Simulation summary

Co2CrGa [Fm-3m], neutral Ga vacancy, Ga-rich; DFT-r2SCAN; formation energy of the unrelaxed defect: 4.52 eV; change in net magnetisation: -3 μB
Sr3Se2S(10-11) slab [P-3m1, No. 164], outermost layer a half-occupied layer of Sr, subsurface Se, Sr and S, from the bulk band edges; r2SCAN+rVV10; electron affinity χ: 1.78 eV
zinc-blende ZnS, hydrogen in an interstitial position paired with a chlorine-on-sulfur substitution; DFT-HSE06; binding energy Eb (positive means attraction) for Cl_{S}^{•} + H_{i}′ -> (Cl_{S}-H_{i})^{×}: 0.96 eV
CaAuBi [F-43m, No. 216], dilute-limit Al incorporation; r2SCAN+rVV10 (remark: it replaces Bi; with a chemical potential of -0.56 eV for the replaced atom); solution energy relative to the elemental solute: -0.26 eV